Compound & Symmetry & Case & Theory & Remark & Result \\
\hline
tetragonal ordered Zr$_{0.75}$Ti$_{0.25}$PtPd$_2$ & I4/mmm & - & hybrid DFT (HSE06) & doubtful: the average over energy may be far from the value at the Fermi level itself, and can even change the other way & mean density of states in a window of roughly ±0.4 eV centred on E$_F$ 0.329 states/eV per atom \\
YCu4P2 & P42/mnm & (001) surface, 7.5 Å film & DFT-PBEsol & - & mean density of states in a window of roughly ±0.2 eV centred on E$_F$ 0.303 states/eV per atom \\
triclinic BaAg$_2$SnSe$_3$Te & P1 & $\mathrm{Fe_{Sn}}$, 1 out of 4 & DFT (r2SCAN) & - & unit-cell parameter a 6.707 Å; unit cell dimension b 6.653 Å; c-axis lattice parameter 6.830 Å; average distance from the impurity site to the 4 nearest atoms 2.460 Å; change in average atomic volume -3.063 % \\
hexagonal LaBr$_3$(0001) & - & 20.0 Å thick & MACE-MPA-0+D3(BJ) (machine-learned potential) & - & surface energy σ 0.5 J/m² \\